First-principles data

Tl2BaTa2O7 (space group I4/mmm) by r2SCAN+rVV10 => volume 15 Å3/atom
RbLi2NbS4 (space group I-42m) by DFT-r2SCAN => volume 25 Å3/atom
NaLaTiO4 (space group Ama2) by DFT-r2SCAN => volume 14 Å3/atom
Ta2V3Al (space group P63/mmc) by DFT-r2SCAN => volume 15 Å3/atom